First-principles data

Task: estimate the HSE06 ΔSCF on r²SCAN geometries result for a substitutional Mg impurity at the Sc site in cubic O₃Sc₂ (charge -1, on the Sc site with 6 O at 2.12 Å, atom: Sc with 6 O at 2.08 to 2.17 Å, 3.2 Å from the defect) (remark: such values missed their lab check, which had only other elements).
Answer: ΔEB(Sc 2p) relative to the same site in the perfect lattice -0.34 eV and Sc 2p core-level binding energy shift relative to the average over Sc sites in the perfect crystal -0.37 eV